HSE06 ΔSCF on r²SCAN+rVV10 geometries run on α-cristobalite SiO2(101) surface with 4.9 single silanol groups per nm², Sb atom (in C6H19N3Sb; bonded to 3 N, and to O of the surface) of reacted Sb(NMe2)3 (turned into C6H19N3Sb (with H from the slab, on O)), coverage = 0.61/nm2 (remark: its lab check passed, but had no case like this; its calibration, in a metal, may not carry over; other products may be lower; less sure, as electrons probably drifted into a level that the hole pulls down) finished: binding energy E_b of the antimony 3d5/2 level with respect to the vacuum level of the surface without adsorbates (calibrated to one measured line) = 535.41 eV
CCSD(T)//PBE0-D3(BJ) run on gas-phase reaction AlHEt2 → AlHEt + Et (remark: not checked against measurements) finished: bond dissociation energy at 298 K (as an enthalpy) = 319.2 kJ/mol